Calculated properties

According to transition-state theory on r2SCAN+rVV10, PH3 adsorbed on Si(100)-(2×1):Cl with one Cl per dimer atom (supercell area 1.18 nm², p_gas = 10 Pa) (remark: not checked against measurements) has a log10(θ) at adsorption-desorption equilibrium for the intact molecule, 250 °C, reactions ignored of -8.4.